DFT results

[Cd(H$_3$SiO$_4$)(OH)(H$_2$O)$_4$] species in an aqueous medium, octahedral, singlet, ligand bound by 1 O, protonated at O ×3; ligand, in any protonation state: silicate by B3LYP-D4/C-PCM with 12 explicit outer waters -> d$_{av}$(Cd–O_ligand) 2.268 angstrom, Cd–O(H) bond length (avg.) 2.272 angstrom, average Cd–OH₂ bond length 2.403 angstrom, number of hydrogen bonds donated to outer-sphere water molecules 10, number of H-bonds accepted by the solute from the outer waters 8